DFT-PBEsol predicts that yttrium monocarbide [P6_3/mmc, #194] has an enthalpy of formation of 0.29 eV per atom. PET-MAD-S 1.6 (machine-learned potential) predicts that Hf6GeAs2 [P-62m, #189] (P-62m-ordered, unlike-pair fraction 50%) has a volume of 19.1 Å³ per atom. DFT-PBEsol predicts that Ga2In2B4AsP7 [P1, #1] (P1-ordered, unlike-pair fraction 25%) has an enthalpy of formation of -0.10 eV per atom. DFT (r2SCAN) gives WVZr [Imma, #74] (+1.2% [001] uniaxial strain) a volume of 17.5 Å³ per atom. DFT-PBEsol gives Ca3SrPo4 [Pm-3m, #221] (remark: without LO-TO splitting) a highest-frequency Γ mode without LO–TO splitting of 143 cm-1. DFT-PBEsol gives Ga4Ru5Mn [P4/mmm, #123] (using the MnCo5Ga4 cell parameters) a magnetization M of 0.20 μB/atom. DFT (LDA) gives MnZrGe [I4/mmm, #139] (+2.25% uniaxial deformation along [001], cell otherwise fixed) a magnetization M of 0.47 μB/atom. DFT (LDA) gives Zr3CN2 [P6_3/mmc, #194] a DOS within ~0.4 eV of EF of 0.266 states/eV per atom.